Computed values

With r2SCAN, we obtain for Nb2WTiSi4 (Pmm2) an a of 3.241 Å, a lattice constant b of 7.829 Å and a c lattice constant of 4.843 Å.